1. L10 PtFe (P4/mmm), (110)-oriented surface, t_film = 9.5 Å: DFT (PBEsol) surface energy σ 2.54 J/m^2
2. Ta4ZrC5 (Immm), (010)-oriented surface, t_film = 4.5 Å: PET-OMAD-S (machine-learned potential) surface energy σ 1.78 J/m^2
3. PbMg (Pmma), (100)-oriented surface, t_film = 8.0 Å: SevenNet-0 (machine-learned potential) surface energy σ 0.30 J/m^2
4. BiTlTe2 (R-3m), (11-20)-oriented surface, t_film = 6.7 Å: DFT (PBEsol) surface energy σ 0.49 J/m^2
5. GaSb, (110)-oriented surface, t_film = 4.3 Å: DFT (PBEsol) surface energy σ 0.47 J/m^2
6. Mo3Nb2 (C2/m), (100)-oriented surface, t_film = 13.0 Å: r²SCAN+SOC (remark: doubtful: it includes the strain energy of another functional's geometry) surface energy σ 3.11 J/m^2
7. NaCl-type CsCl, (001)-oriented surface, t_film = 7.1 Å: PW91 (remark: doubtful: it includes the strain energy of another functional's geometry) surface energy σ 0.09 J/m^2
8. GaBAsSb (R3m), (11-20)-oriented surface, t_film = 3.8 Å: PET-MAD-S 1.6 (machine-learned potential) surface energy σ 0.67 J/m^2
9. Ca2AgZn (Amm2), (010) surface, 8.1 Å film: PET-MAD-S 1.6 (machine-learned potential) surface energy σ 0.73 J/m^2
10. ordered Si0.5Ge0.5O2 (P-42_1m), (100)-oriented surface, t_film = 8.7 Å: DFT (r2SCAN) (remark: doubtful: it includes the strain energy of another functional's geometry) surface energy σ 1.26 J/m^2
11. hcp Ni (P63/mmc), (11-20) surface, 7.5 Å film: EAM (force field) surface energy σ 2.03 J/m^2; vs expt.: Ni (Fm-3m): mean surface energy 2.385 J/m² (high temperature, printed temperature unit doubtful)
12. CsCl-type RuSi (Pm-3m), (110) surface, 6.2 Å film: PET-OMat-S (machine-learned potential) surface energy σ 1.60 J/m^2
13. WIn2O6 (P4_2/mnm), (001)-oriented surface, t_film = 9.6 Å: DFT (PBE) surface energy σ 1.06 J/m^2
14. Al2GaInN4 (I-4), (100)-oriented surface, t_film = 6.9 Å: DFT (PBE) surface energy σ 2.44 J/m^2
15. ordered ZnS0.5Te0.5 (R3m), (11-20)-oriented surface, t_film = 4.1 Å: DFT (PBE) surface energy σ 0.15 J/m^2
16. Co2CrSi Heusler alloy, (110)-oriented surface, t_film = 5.9 Å: DFT (PBEsol) surface energy σ 2.43 J/m^2